DFT results

With r2SCAN on r2SCAN+rVV10 geometries, we obtain for a surface Ti atom (bonded to 8 Si, and to F of the adsorbate; 0.2 Å above the adsorbate-free surface's top heavy atom; one of 2 alike) beside reacted SF4 (split into S (on Si and Ti), 3 × F (on Ti) and F (on Si and Ti)) on bare C54-TiSi2(001) (coverage 0.64 per nm²) (remark: the thin slab distorts; the surface is metastable, as it has a lower form; other products may be lower) a Bader charge of Ti (ground state) of 1.50 e and a Bader charge of Ti (with the core hole, counting its charge) of 1.10 e.